Calculations on La4S2TeSeH4 [C2/m] with hybrid DFT (HSE06) (remark: doubtful: it includes the strain energy of another functional's geometry) yield an alloy formation enthalpy from the P-3m1 parent compounds La2STeH2 and La2SSeH2 of 11.14 meV/atom.